Crystal & Symmetry & System & Theory & Remark & Result \\
\hline
ZnGaInO$_{4}$ & P2/m, #10 & osmium-for-gallium substitution, ordered cations, spin moment of 1 μB in the +2 charge state and 0 μB in the +1 charge state & HSE & the spin is unsure; such barriers missed their lab check, and real ones can be far lower & classical capture barrier from the configuration-coordinate curves (electron capture at charge +2) 0.00 eV; Marcus capture barrier (electron capture at charge +2) 0.00 eV; Marcus capture barrier (hole capture at charge +1) 0.30 eV \\
GaN & - & oxygen interstitial, net magnetization 1 μB (q = -1), 0 μB (q = -2), metastable geometry for q = -1 & r²SCAN & one charge is never the lowest (negative U); such barriers missed their lab check, and real ones can be far lower & classical capture barrier from the configuration-coordinate curves (electron capture at charge -1) 0.01 eV; Marcus capture barrier (electron capture at charge -1) 0.03 eV; Marcus capture barrier (hole capture at charge -2) 0.12 eV \\